First-principles data

## C (space group Fd-3m), N migration by the vacancy mechanism, path: the lowest for long-range travel, on C's site, paired with a vacancy of C, charge -1
GGA-PBEsol results
remark: a change of spin could lower the barrier; a rival form or path lies close; the same calculation in r2SCAN missed its lab check
minimum eigenvalue of ΔPij = Pij(saddle) − ⟨Pij(ground state)⟩, averaged over orientations, P being the elastic dipole tensor (positive for expansion): -18.4 eV
second-largest eigenvalue of the migration dipole tensor P_sad − ⟨Pgs⟩, ground state averaged over its orientations, positive sign for dilation: -11.0 eV
highest principal value of the activation elastic dipole tensor (saddle point minus orientation-averaged ground state, positive for expansion): 31.1 eV

## elemental silver, Vac_Ag-mediated Cr_Ag diffusion, path: the lowest for long-range travel
RPBE results
remark: a rival form or path lies close; the same calculation in PBEsol missed its lab check
minimum eigenvalue of ΔPij = Pij(saddle) − ⟨Pij(ground state)⟩, averaged over orientations, P being the elastic dipole tensor (positive for expansion): -0.6 eV
second-largest eigenvalue of the migration dipole tensor P_sad − ⟨Pgs⟩, ground state averaged over its orientations, positive sign for dilation: 0.6 eV
highest principal value of the activation elastic dipole tensor (saddle point minus orientation-averaged ground state, positive for expansion): 4.5 eV

## alpha-quartz germania, tin interstitial migration, path: the lowest for long-range travel along one line, charge +2
HSE results
remark: not checked against measurements
minimum eigenvalue of ΔPij = Pij(saddle) − ⟨Pij(ground state)⟩, averaged over orientations, P being the elastic dipole tensor (positive for expansion): -5.9 eV
second-largest eigenvalue of the migration dipole tensor P_sad − ⟨Pgs⟩, ground state averaged over its orientations, positive sign for dilation: 0.2 eV
highest principal value of the activation elastic dipole tensor (saddle point minus orientation-averaged ground state, positive for expansion): 5.0 eV

## rutile stannic oxide (space group P4_2/mnm, no. 136), iron interstitial migration, path: the lowest for long-range travel along one line, charge +3
r²SCAN results
remark: the supercell may bias an open shell's anisotropy; not checked against measurements
minimum eigenvalue of ΔPij = Pij(saddle) − ⟨Pij(ground state)⟩, averaged over orientations, P being the elastic dipole tensor (positive for expansion): 2.3 eV
second-largest eigenvalue of the migration dipole tensor P_sad − ⟨Pgs⟩, ground state averaged over its orientations, positive sign for dilation: 2.3 eV
highest principal value of the activation elastic dipole tensor (saddle point minus orientation-averaged ground state, positive for expansion): 2.7 eV

## cubic scandia (space group Ia-3, no. 206), Vac_O-mediated F_O diffusion, path: the lowest for long-range travel, charge +1
GGA-PBEsol results
remark: a rival form or path lies close; not checked against measurements
minimum eigenvalue of ΔPij = Pij(saddle) − ⟨Pij(ground state)⟩, averaged over orientations, P being the elastic dipole tensor (positive for expansion): -2.6 eV
second-largest eigenvalue of the migration dipole tensor P_sad − ⟨Pgs⟩, ground state averaged over its orientations, positive sign for dilation: 1.7 eV
highest principal value of the activation elastic dipole tensor (saddle point minus orientation-averaged ground state, positive for expansion): 8.1 eV

## sinoite (disilicon dinitride oxide), copper interstitial migration, path: the lowest for long-range travel along one line, charge 0
r²SCAN results
remark: the supercell may bias an open shell's anisotropy; not checked against measurements
minimum eigenvalue of ΔPij = Pij(saddle) − ⟨Pij(ground state)⟩, averaged over orientations, P being the elastic dipole tensor (positive for expansion): -2.2 eV
second-largest eigenvalue of the migration dipole tensor P_sad − ⟨Pgs⟩, ground state averaged over its orientations, positive sign for dilation: 2.0 eV
highest principal value of the activation elastic dipole tensor (saddle point minus orientation-averaged ground state, positive for expansion): 2.5 eV

## hexagonal close-packed titanium, Vac_Ti-mediated Ta_Ti diffusion, path: the lowest for long-range travel
r²SCAN results
remark: a rival form or path lies close; the same calculation in PBEsol missed its lab check
minimum eigenvalue of ΔPij = Pij(saddle) − ⟨Pij(ground state)⟩, averaged over orientations, P being the elastic dipole tensor (positive for expansion): -6.1 eV
second-largest eigenvalue of the migration dipole tensor P_sad − ⟨Pgs⟩, ground state averaged over its orientations, positive sign for dilation: -4.8 eV
highest principal value of the activation elastic dipole tensor (saddle point minus orientation-averaged ground state, positive for expansion): 4.5 eV

## zinc-blende AlAs (space group F-43m), B migration by the interstitial mechanism, path: the lowest for long-range travel, charge -1
GGA-PBEsol results
remark: a rival form or path lies close; not checked against measurements
minimum eigenvalue of ΔPij = Pij(saddle) − ⟨Pij(ground state)⟩, averaged over orientations, P being the elastic dipole tensor (positive for expansion): -14.4 eV
second-largest eigenvalue of the migration dipole tensor P_sad − ⟨Pgs⟩, ground state averaged over its orientations, positive sign for dilation: -4.2 eV
highest principal value of the activation elastic dipole tensor (saddle point minus orientation-averaged ground state, positive for expansion): 9.5 eV

## anatase TiO2 (space group I41/amd), S migration by the interstitial mechanism, path: the lowest for long-range travel, charge +2
r²SCAN results
remark: not checked against measurements
minimum eigenvalue of ΔPij = Pij(saddle) − ⟨Pij(ground state)⟩, averaged over orientations, P being the elastic dipole tensor (positive for expansion): -2.6 eV
second-largest eigenvalue of the migration dipole tensor P_sad − ⟨Pgs⟩, ground state averaged over its orientations, positive sign for dilation: 3.2 eV
highest principal value of the activation elastic dipole tensor (saddle point minus orientation-averaged ground state, positive for expansion): 6.8 eV

## zinc-blende GaP (space group F-43m), Hf migration by the interstitial mechanism, path: the lowest for long-range travel, charge +4
GGA-PBEsol results
remark: not checked against measurements
minimum eigenvalue of ΔPij = Pij(saddle) − ⟨Pij(ground state)⟩, averaged over orientations, P being the elastic dipole tensor (positive for expansion): -7.5 eV
second-largest eigenvalue of the migration dipole tensor P_sad − ⟨Pgs⟩, ground state averaged over its orientations, positive sign for dilation: 5.1 eV
highest principal value of the activation elastic dipole tensor (saddle point minus orientation-averaged ground state, positive for expansion): 5.1 eV

## rock salt zirconium mononitride, Vac_Zr-mediated In_Zr diffusion, path: the lowest for long-range travel
GGA-PBEsol results
remark: a rival form or path lies close; not checked against measurements
minimum eigenvalue of ΔPij = Pij(saddle) − ⟨Pij(ground state)⟩, averaged over orientations, P being the elastic dipole tensor (positive for expansion): 5.1 eV
second-largest eigenvalue of the migration dipole tensor P_sad − ⟨Pgs⟩, ground state averaged over its orientations, positive sign for dilation: 7.6 eV
highest principal value of the activation elastic dipole tensor (saddle point minus orientation-averaged ground state, positive for expansion): 25.8 eV

## m-zirconium dioxide, iron interstitial migration, path: the lowest for long-range travel within one plane, charge 0
GGA-PBEsol results
remark: the supercell may bias an open shell's anisotropy; not checked against measurements
minimum eigenvalue of ΔPij = Pij(saddle) − ⟨Pij(ground state)⟩, averaged over orientations, P being the elastic dipole tensor (positive for expansion): -2.2 eV
second-largest eigenvalue of the migration dipole tensor P_sad − ⟨Pgs⟩, ground state averaged over its orientations, positive sign for dilation: 14.3 eV
highest principal value of the activation elastic dipole tensor (saddle point minus orientation-averaged ground state, positive for expansion): 18.3 eV